{"compound": "ZrB₂", "space_group": "P6/mmm", "system": "Bi substituting for Zr (BiZr), rich limits set by the pure elements or spontaneous vacancies, ignoring other compounds", "method": "r²SCAN", "remark": "not checked against measurements; may not be converged with the cell's size", "solution energy of Bi under Zr-rich conditions, relative to bulk Bi [eV]": 8.52, "solution energy of Bi under B-rich conditions, relative to bulk Bi [eV]": 5.32}